DFT results

Q: What does r²SCAN give for SrGaAlS4 [P4/nbm] (at 300 K)?
A: The wavenumber below which vibrational modes carry 50% of the heat current is 65 cm-1 and the wavenumber below which vibrational modes carry 90% of the heat current is 193 cm-1.

Q: What does r²SCAN give for hexagonal HfTa2 [P6_3/mmc]?
A: The median phonon energy weighted by contribution to the resistivity at 77 K is 9.4 meV.